MgNi9Ge2AsO16 (R-3m) / r²SCAN+U / enthalpy of formation -1.51 eV/atom
Ba2SrTeO6 (R-3), temperature: 300 / Boltzmann equation in the hybrid HSE06 / average fractional linewidth Γ/ω at T = 300 K from the HSE06 phonon BTE 8.75 %
BaGa2Si4 (Cmc21), (112) facet / DFT-r2SCAN / surface energy 0.99 J/m2
CaFeSbO5 (C2/c) / HSE06, on the structure from r²SCAN+U / ion-clamped dielectric constant 3.70
TiOs2Zn (Fm-3m) / DFT-r2SCAN / enthalpy of formation -0.16 eV/atom
LiTaIrAl (F-43m) / DFT-HSE06 / magnetic moment 0.00 μB per atom
antifluorite potassium oxide (Fm-3m), temperature: 300 / DFT-HSE06 / lattice thermal conductivity along the c axis at 300 K (BTE, HSE06) 3.70 W/m-K
Cu3CdO4 (Pm-3n), temperature: 300, grain: 50 / Boltzmann equation in PET-OMat, on a structure that the potential relaxed and DFT didn't / average lattice thermal conductivity at 300 K from the Boltzmann transport equation with a machine-learned potential 5.76 W/m-K / phonon thermal conductivity in the direction of highest conductivity at 300 K from Boltzmann transport calculations with an ML potential 5.76 W/m-K / κL along the lowest-κ direction at 300 K (MLIP, BTE) 5.76 W/m-K / lattice thermal conductivity anisotropy ratio κ_max/κ_min at 300 K (BTE, machine-learned potential) 1.00 / directionally averaged lattice thermal conductivity κL of the isotopically pure crystal at 300 K from the phonon BTE with an ML potential 5.81 W/m-K / mean relative phonon linewidth at 300 K (BTE, machine-learning potential) 3.28 %
Ca2Nb2O7 (P21) / DFT-r2SCAN / ion-clamped dielectric constant 4.47 / lowest zone-centre optical mode frequency 60 cm⁻¹ / maximum zone-center phonon frequency with LO-TO splitting 889 cm⁻¹ / average frequency ω_avg of the polar lattice vibrations 127 cm⁻¹
Be4GeTe5 (P63mc) / r²SCAN+rVV10 / calculated density 5.27 g cm⁻³ / cohesive energy Ec 3.55 eV/atom
Sc3ZrAu4 (Im-3m) / DFT-r2SCAN / calculated density 10.75 g cm⁻³ / energy relative to the most stable decomposition products 38 meV per atom / cohesive energy Ec 4.69 eV/atom / electronic density of states at the Fermi level N(EF) 0.69 per eV per atom
ordered RbTa0.5Nb0.5O3 (R3m) / DFT-r2SCAN / magnetic moment 0.00 μB per atom
Cs2Cr3Te4 (C2/c) / DFT-r2SCAN (remark: the magnetic order is undecided) / magnetic moment 0.00 μB per atom
NaInO2 (R-3m), (10-14) surface / DFT-r2SCAN / surface energy 0.79 J/m2
Li2BaMg4 (I4/mmm) / DFT-r2SCAN / magnetic moment 0.00 μB per atom
CuHg3GaTe5 (C2221), (150) facet / r²SCAN+rVV10 (remark: perhaps lowered by a distortion) / surface energy 0.33 J/m2
CoNi2Be3 (P-3m1), (10-10) surface, no spin / DFT-r2SCAN / E_vac − EF 4.80 eV
ordered Hg0.5Cd0.25Zn0.25Se0.25S0.75 (P1) / r²SCAN+rVV10 / calculated density 6.39 g cm⁻³ / energy relative to the most stable decomposition products 42 meV per atom / cohesive energy Ec 2.57 eV/atom
Co7Ni8Ga (P4/mmm) / phonons alone in PBEsol, with the spins held in order, at 300 K / electron mean free path due to electron-phonon scattering at 300 K 39.0 nm / resistivity due to electron-phonon scattering at 300 K 5.62 micro-ohm cm
CuZnSn (F-43m) / r²SCAN+rVV10 / calculated density 7.71 g cm⁻³ / energy relative to the most stable decomposition products 62 meV per atom / cohesive energy Ec 3.08 eV/atom / electronic density of states at the Fermi level N(EF) 0.29 per eV per atom
AuGa (Pnma), (110) facet / r²SCAN+rVV10 / E_vac − EF 4.53 eV
K2Sb4S7 (C2/c) / r²SCAN's bands fitted to HSE06's (with spin-orbit coupling) / HSE06+SOC band gap of the bands used (negative for band overlap) 2.06 eV
aluminum orthoborate (P6322) / DFT-r2SCAN / calculated density 3.53 g cm⁻³ / energy relative to the most stable decomposition products 102 meV per atom / cohesive energy Ec 6.52 eV/atom
Cu3AlGeS5 (Cc) / DFT-r2SCAN / calculated density 4.09 g cm⁻³ / energy relative to the most stable decomposition products 6 meV per atom / cohesive energy Ec 4.02 eV/atom
LiHf4TiCo5Sb4Te2 (P3m1) / DFT-r2SCAN / shear modulus G 51 GPa / E 129 GPa
Ba2HgSe3 (Pnma) / DFT-HSE06 / calculated band gap 1.83 eV
Zr8Al4C11 (R-3m), spin-orbit: if heavy / DFT-r2SCAN / ρph(300 K) along the best-conducting direction (r2SCAN, SOC-corrected where applicable) 24.26 micro-ohm cm / resistivity anisotropy ρ_max/ρ_min (r2SCAN, with any spin-orbit correction) 6.58 / phonon-limited resistivity at 77 K from the Ziman formula (r2SCAN, including any spin-orbit correction) 2.12 micro-ohm cm / temperature coefficient of resistivity (TCR) due to electron-phonon scattering at 300 K 0.497 % per K / Drude momentum relaxation time of electrons at 300 K in r2SCAN, with any spin-orbit coupling correction included 28.3 fs / plasma frequency (r2SCAN, with any SOC correction) 2.26 eV
Ac2MgIn (Fm-3m), (331) facet / DFT-PBEsol / E_vac − EF 3.12 eV
YCo4Sn3Sb9 (R3) / r²SCAN+rVV10 / shear modulus G 53 GPa / E 134 GPa
HfZrOsPdSb2 (R3m) / DFT-PBEsol / calculated density 10.78 g cm⁻³ / energy relative to the most stable decomposition products 0 meV per atom
Ba4Zr3O10 (I4/mmm) / DD-RSH-CAM with spin-orbit coupling / calculated band gap 5.90 eV
GaMoO3 (P63/mmc), temperature: 300, grain: 20 / Boltzmann equation in r²SCAN+U (remark: without scattering by spins) / directionally averaged κL at 300 K (BTE, r2SCAN+U) 50.86 W/m-K / r2SCAN+U BTE phonon thermal conductivity κph in the direction of poorest heat conduction at 300 K 44.22 W/m-K / ratio of κph along the most conductive direction to that along the least conductive (300 K, Boltzmann equation, r²SCAN+U) 1.23 / r2SCAN+U direction-averaged lattice thermal conductivity κL for 20 nm grains at 300 K 10.1 W/m-K